First-principles data

PBE gives In2CN [P4/mmm] (cell parameters taken from Zr2CN) an average nearest-neighbour interatomic distance of 2.325 Å and an In-site bond length averaged over the 6 nearest neighbours of 2.327 Å.

MACE-MPA-0 (machine-learned potential) gives a two-dimensional crystal of MoSSe (-1% equibiaxial in-plane strain) a strain energy per atom of 3.183 meV atom⁻¹ and a mean in-plane stress (σxx + σyy)/2 (negative in compression) of -1.707 N/m.

PBEsol gives LaYSc2O6 [P-3m1] an atomic volume of 14.0 Å³/atom.

HSE06 predicts that Re4S3Te5 [P3m1] has a theoretical band gap Eg of 0.00 eV.

LDA gives VWN2Se2 [P4/mmm] ((001) in-plane biaxial strain of +3%) (remark: doubtful: the average over energy may be far from the value at the Fermi level itself, and can even change the other way) a near-Fermi-level density of states (DOS, window half-width ≈ 0.2 eV) of 0.758 states/eV per atom and a spin polarization near EF of 7.76 %.

r²SCAN+rVV10 predicts that ZrGeTe4 [Cmc21] has a directionally averaged hole effective mass (harmonic mean) of 0.385 mₑ.

MACE-MPA-0 (machine-learned potential) gives Sn2Si3C5 [R3m] (+2% biaxial strain in the (10-10) plane) an atomic volume of 13.1 Å³/atom.

r²SCAN+D3(BJ) gives zinc blende ZnS (under uniaxial strain of +1% in the [110] direction) a strain energy per atom of 0.483 meV atom⁻¹ and a tension-positive uniaxial stress of 0.986 GPa.